DFT results

At the HSE06 on r²SCAN geometries level, an O atom (bonded to 1 Ga and 2 Zn at 1.86 to 1.98 Å) in InGaZnO4 in a low-density amorphous state at 5.53 g/cm³ (undefected host, quenched structure no. 5) (remark: such values missed their lab check; a learned potential made the glass) shows a ¹⁷O QCC (C_Q) of 5.12 MHz.